{"formula": "wurtzite BeO", "sg": "No. 186", "case": "O monovacancy paired with the H interstitial, charge -3, C1 symmetry, local vibrational mode: the 2nd highest of 3, mainly a stretch of Be-H", "xc": "r2SCAN", "remark": "less sure, as it changed much in a smaller cell", "mode kinetic energy fraction on the defect H": 0.95, "fraction of the mode's kinetic energy on a Be atom 1.43 Å from the defect's H atom": 0.03, "inclination to the c axis of the motion of the hydrogen atom in the defect [degrees]": 82}
{"formula": "3C-SiC", "sg": "No. 216", "case": "P on the Si site paired with the H interstitial, 3C polytype, charge 0, C3v symmetry, local vibrational mode: the 3rd highest of 4 found about its light atoms, mostly of atoms other than the defect's H and P, 2-fold degenerate, in a phonon gap", "xc": "r2SCAN", "remark": "the defect has a further local mode, which wasn't calculated", "fraction of the mode's kinetic energy on a C atom 1.84 Å from the defect's P atom (largest fraction among 3 such atoms)": 0.15, "fraction of the mode's kinetic energy on a C atom 1.84 Å from the defect's P atom (2nd largest fraction among 3 such atoms)": 0.12, "3rd highest kinetic energy distribution (KED) fraction among the 3 carbon atoms 1.84 Å from the defect's phosphorus": 0.11, "mode kinetic energy fraction on the top contributor of 3 nearby C atoms": 0.06, "fraction of the mode's kinetic energy on a C atom 1.90 Å from the defect's P atom": 0.06, "normalized kinetic energy distribution (KED) weight of the C atom contributing 2nd most to the mode out of 3 nearby": 0.05}
{"formula": "polar orthorhombic HfO2", "sg": "No. 29", "case": "C on the O site paired with Sc on the Hf site, charge +3, at a 3-fold site of O, C1 symmetry, local vibrational mode: the highest of 3", "xc": "r2SCAN", "mode kinetic energy fraction on the defect C": 0.64, "mode kinetic energy fraction on O at 1.31 Å from the defect's C": 0.27, "mode kinetic energy fraction on O at 1.33 Å from the defect's C": 0.09}
{"formula": "ZB GaAs", "case": "Be on the Ga site paired with the Li interstitial, charge 0, C3v symmetry, local vibrational mode: the 3rd highest of 4, 2-fold degenerate", "xc": "r2SCAN", "remark": "may depend on the cell's size and k-points", "mode kinetic energy fraction on the defect Li": 0.71, "fraction of the mode's kinetic energy on a Ga atom 2.60 Å from the defect's Li atom (largest fraction among 3 such atoms)": 0.06, "fraction of the mode's kinetic energy on a Ga atom 2.60 Å from the defect's Li atom (2nd largest fraction among 3 such atoms)": 0.06, "3rd highest kinetic energy distribution (KED) fraction among the 3 gallium atoms 2.60 Å from the defect's lithium": 0.06, "mode kinetic energy fraction on the defect Be": 0.05}
{"formula": "zinc-blende InP", "sg": "F-43m", "case": "P on In's site next to Sn on In's site, charge +1, Cs symmetry, local vibrational mode: the 11th highest of 11, in a phonon gap", "xc": "r2SCAN", "mode kinetic energy fraction on the defect P": 0.23, "mode KE fraction on P at 2.26 Å from the defect P (maximum over 2 such atoms)": 0.16, "E_kin(atom)/E_kin(mode) for P at 2.26 Å from the defect P (smaller ratio of 2 such atoms)": 0.15, "mode kinetic energy fraction on the top contributor of 3 nearby In atoms": 0.07, "normalized kinetic energy distribution (KED) weight of the In atom contributing 2nd most to the mode out of 3 nearby": 0.07, "normalised kinetic energy distribution (KED) weight of the In atom contributing 3rd most to the mode out of 3 nearby": 0.03}
{"formula": "diamond cubic Si", "sg": "Fd-3m", "case": "Sn on Si's site next to interstitial C, charge -1, Cs symmetry, local vibrational mode: the 4th highest of 4 found about its light atoms, mostly of atoms other than the defect's C", "xc": "r2SCAN", "remark": "the defect has a further local mode, which wasn't calculated", "fraction of the mode's kinetic energy on a Si atom 1.79 Å from the defect's C atom (larger fraction of 2 such atoms)": 0.30, "kinetic energy fraction of the mode localized on the smaller contributor of the 2 Si neighbors at 1.79 Å from the defect C": 0.24, "fraction of the mode's kinetic energy on a Si atom 1.76 Å from the defect's C atom": 0.18, "kinetic energy distribution (KED) fraction for one silicon atom in the vicinity of the defect": 0.07}
{"formula": "wurtzite GaN", "sg": "No. 186", "case": "B on the Ga site paired with P on the N site, charge 0, Cs symmetry, local vibrational mode: the highest of 7", "xc": "r2SCAN", "mode kinetic energy fraction on the defect B": 0.68, "fraction of the mode's kinetic energy on an N atom 1.64 Å from the defect's B (larger fraction of 2 such atoms)": 0.08, "KE(N)/KE(mode) for N at 1.64 Å from defect B (lower ratio of 2 such atoms)": 0.08, "mode kinetic energy fraction on N at 1.65 Å from the defect's B": 0.06, "fraction of the mode's kinetic energy on a P atom 1.96 Å from the defect's B atom": 0.03, "inclination to the c axis of the motion of the boron atom in the defect [degrees]": 72}
{"formula": "baddeleyite (ZrO2)", "case": "Si on the Zr site paired with Ta on the Zr site, charge +1, C1 symmetry, local vibrational mode: the highest of 2, mainly a stretch of O-Si", "xc": "r2SCAN", "mode kinetic energy fraction on O at 1.64 Å from the defect's Si": 0.71, "mode kinetic energy fraction on the defect Si": 0.20, "mode kinetic energy fraction on O at 1.71 Å from the defect's Si": 0.04}
{"formula": "hexagonal La2O3", "sg": "P-3m1", "case": "N on O's site next to a vacancy of La, charge +2, at a 4-fold site of O, C1 symmetry, local vibrational mode: the 2nd highest of 3, mainly a stretch of O-N", "xc": "r2SCAN", "mode kinetic energy fraction on the defect N": 0.63, "mode kinetic energy fraction on O at 1.27 Å from the defect's N": 0.32, "mode kinetic energy fraction on O at 1.25 Å from the defect's N": 0.05, "inclination to the c axis of the motion of the nitrogen atom in the defect [degrees]": 35}
{"formula": "bixbyite In2O3", "sg": "No. 206", "case": "Ti on the In site paired with the O self-interstitial, charge +1, C1 symmetry, local vibrational mode: the only one, mainly a stretch of O-O", "xc": "r2SCAN", "fraction of the mode's kinetic energy on one O atom 1.46 Å from the defect O atom": 0.50, "mode kinetic energy fraction on the defect O": 0.48, "vibration angle of the defect's O atom from a ⟨110⟩ direction [degrees]": 11}
{"formula": "cubic diamond (C)", "case": "substitutional Al atom paired with a substitutional O atom, charge -2, C1 symmetry, local vibrational mode: the only one, mainly a stretch of C-O", "xc": "r2SCAN", "fraction of the mode's kinetic energy on a C atom 1.28 Å from the defect's O atom": 0.48, "mode kinetic energy fraction on the defect O": 0.47, "vibration angle of the defect's O atom from a ⟨111⟩ direction [degrees]": 7}
{"formula": "CaF2", "sg": "Fm-3m", "case": "O on F's site next to Y on Ca's site, charge +1, Cs symmetry, local vibrational mode: the only one", "xc": "r2SCAN", "remark": "may lie within the host's longitudinal optical band", "normalised kinetic energy distribution (KED) weight of the F atom contributing 3rd most to the mode out of 4 nearby": 0.07, "mode kinetic energy fraction on the 4th-largest contributor of 4 nearby F atoms": 0.06, "vibration angle of the defect's O atom from a ⟨111⟩ direction [degrees]": 14}